Computed values

crystal, symmetry, method, calculated band-gap energy [eV]
Cu₂BeSiSe₄, I-4, hybrid DFT (HSE06), 2.37